Calculated properties

Al2NP (R3m), neutral N interstitial, 28-atom cell
functional: HSE06
calculated largest energy gap near the Fermi level: 0.691 eV
calculated E<sub>gap</sub> (HOMO-LUMO): 0.000 eV

iron palladium (P6<sub>3</sub>/mmc, #194)
functional: PBEsol
N(E) within ~0.2 eV of E<sub>F</sub>: 0.877 states/eV per atom
mean Fermi velocity ⟨v<sub>F</sub>⟩: 3.528 10⁵ m/s
spin polarisation near the Fermi level: -68.14 %
Hill-averaged shear modulus G<sub>H</sub>: 71.45 GPa
modulus of elasticity (Hill average): 190.8 GPa
single-crystal elastic constant C11: 286.6 GPa

vanadium diselenide, Sb replacing vanadium in a sheet, under +1.6% of biaxial strain in its plane, 1 in 12
functional: PBEsol
remark: not the ground state
lattice parameter a: 3.313 Å
out-of-plane distance between the outermost atoms: 3.238 Å
average distance from the impurity site to the 6 nearest atoms: 2.607 Å
per-atom area change ΔA/A<sub>0</sub>: 0.000 %

(010) NbVAs<sub>4</sub> surface (Cm, #8), 8.4 Å film
functional: PBE
E<sub>vac</sub> − E<sub>F</sub>: 4.49 eV

(100) matlockite PbFCl surface, 6.1 Å film
functional: PBEsol
electron affinity: 2.97 eV

Li<sub>2</sub>BiAsO<sub>6</sub> (R3, #146), Sn replacing As, 1 in 4
functional: PBEsol
net μ<sub>spin</sub> per cell: 0.999 μ_B
maximum local spin moment: 0.072 μ_B

In2Al3As5 (R3m), Ge substituting for Al (site 3 of 3), 16.7% Ge
functional: PBEsol
lattice parameter a: 4.167 Å
unit cell dimension c: 50.22 Å
average distance from the impurity site to the 4 nearest atoms: 2.487 Å
per-atom volume change ΔV/V<sub>0</sub>: 0.928 %

CuBiOTe (P4/nmm), neutral Bi vacancy, 32-atom cell, from the pure elements
functional: MACE-MPA-0 (machine-learned potential)
defect formation enthalpy ΔH<sub>f</sub>: 0.25 eV

InGa4P3As2 (Cm), neutral In-on-Ga antisite (site 2 of 4), 30-atom cell, from the pure elements
functional: PET-OMAD-S (machine-learned potential)
defect formation enthalpy ΔH<sub>f</sub>: 0.32 eV

ZnS (P42/mnm), (001) surface, 15.2 Å film
functional: PBE
remark: doubtful: it includes the strain energy of another functional's geometry
surface energy γ: 0.54 J m-2

cesium hafnium chloride (Fm-3m, #225), neutral Hf vacancy defect, 36-atom cell
functional: PBEsol
remark: doubtful
maximum local spin moment: 0.394 μ_B

ZrPdSn (F-43m), In substituting for Sn, 1 in 8
functional: r2SCAN+D3(BJ)
energy of substitution: 1.01 eV

ordered Hf<sub>0.125</sub>Ti<sub>0.875</sub>Si (Pm, #6), Al replacing Si (site 8 of 8), 6.25% Al
functional: r2SCAN
lattice parameter a: 8.261 Å
cell parameter along the b axis: 3.661 Å
unit cell dimension c: 8.301 Å
average distance from the impurity site to the 9 nearest atoms: 2.639 Å
per-atom volume change ΔV/V<sub>0</sub>: 0.807 %

Bi<sub>5</sub>SbSe<sub>9</sub>, ultrathin sheet
functional: PBE+D3(BJ)
remark: doubtful: it includes the strain energy of another functional's geometry
mixing energy relative to isostructural Sb<sub>2</sub>Se<sub>3</sub> and Bi<sub>2</sub>Se<sub>3</sub> sheets: -0.300 meV atom⁻¹

ScZnAlO<sub>4</sub> (R3m, #160)
functional: PBEsol
Hill-averaged shear modulus G<sub>H</sub>: 70.85 GPa
modulus of elasticity (Hill average): 188.6 GPa
single-crystal elastic constant C11: 284.5 GPa
single-crystal elastic constant C12: 138.6 GPa
single-crystal elastic constant C13: 130.8 GPa

(010) PtNiGe<sub>2</sub> surface (P2<sub>1</sub>/m, #11), 7.2 Å film
functional: PBE
remark: doubtful: it includes the strain energy of another functional's geometry
surface energy γ: 1.27 J m-2

ZnGeN2 (R3m), neutral N vacancy (next to 1 Ge and 3 Zn), 28-atom cell
functional: PBEsol
average outward displacement of the defect's nearest neighbors: -0.047 Å
max. displacement of host atoms: 0.202 Å

Zn2Ti3O8 (R-3m), (0001) surface, 4.7 Å film
functional: SevenNet-0 (machine-learned potential)
surface energy γ: 0.34 J m-2

SnGeSi<sub>2</sub>O<sub>8</sub> (C2, #5)
functional: PBE0
calculated largest energy gap near the Fermi level: 6.060 eV
calculated E<sub>gap</sub> (HOMO-LUMO): 6.060 eV

B2 TiRu (Pm-3m), (110) surface, 8.6 Å film
functional: vdW-DF-cx
N(E) within ~0.2 eV of E<sub>F</sub>: 0.715 states/eV per atom

Hf2Zr2S5Se3 (Cm), sheet, 2 layers
functional: r2SCAN
hole effective mass (harmonic mean over directions): 0.222 m0

Sc<sub>2</sub>YGaN<sub>4</sub> (Pmmm, #47), C replacing N (next to 2 Ga, 2 Sc and 2 Y), 1 in 16
functional: PBEsol
remark: doubtful: the moment doesn't fit the electron count, so bands are partly filled on this k-mesh
calculated E<sub>gap</sub> (HOMO-LUMO): 0.000 eV

HfTaTe<sub>4</sub> (P2/m, #10), Bi replacing Te (next to 2 Hf and 1 Ta), 1 in 16
functional: r2SCAN+D3(BJ)
lattice parameter a: 6.625 Å
cell parameter along the b axis: 3.817 Å
unit cell dimension c: 6.800 Å
average distance from the impurity site to the 3 nearest atoms: 2.928 Å
per-atom volume change ΔV/V<sub>0</sub>: 0.073 %

(110) 3C-silicon carbide surface, 6.2 Å film, hydrogen-capped
functional: SCAN
electron affinity: 2.49 eV

Mn<sub>3</sub>CuAu<sub>2</sub>Sn<sub>2</sub> (Amm2, #38)
functional: PBE
calculated energy gap: 0.00 eV

ZrSiC2 (P63mc)
functional: PET-OMAD-S (machine-learned potential)
Hill-averaged shear modulus G<sub>H</sub>: 56.21 GPa
modulus of elasticity (Hill average): 151.0 GPa
single-crystal elastic constant C11: 260.1 GPa
single-crystal elastic constant C12: 99.40 GPa
single-crystal elastic constant C13: 103.8 GPa
single-crystal elastic constant C33: 312.4 GPa

rock-salt magnesium sulfide (Fm-3m, #225)
functional: HSE06@PBE
calculated E<sub>g</sub>^dir: 4.744 eV

Al<sub>2</sub>B<sub>2</sub>As<sub>3</sub>Sb (P1, #1)
functional: PBEsol
V/N: 19.1 Å³ per atom

ordered AlAs<sub>0.5</sub>Sb<sub>0.5</sub> (P-4m2, #115), neutral Sb vacancy defect, 32-atom cell
functional: PBEsol
average outward displacement of the defect's nearest neighbors: -0.471 Å
max. displacement of host atoms: 0.660 Å

NaCoF<sub>4</sub> (Cmmm, #65), O replacing F (next to 1 Co), 12.5% O
functional: HSE06
remark: doubtful
calculated largest energy gap near the Fermi level: 3.614 eV

NiAs-type zirconium monotelluride
functional: LDA
N(E) within ~0.4 eV of E<sub>F</sub>: 0.422 states/eV per atom

CsSnICl<sub>2</sub> (P4/mmm, #123)
functional: revTPSS
remark: doubtful: it includes the strain energy of another functional's geometry
formation energy referenced to the Pm-3m phases of CsSnI<sub>3</sub> and CsSnCl<sub>3</sub>: 16.84 meV atom⁻¹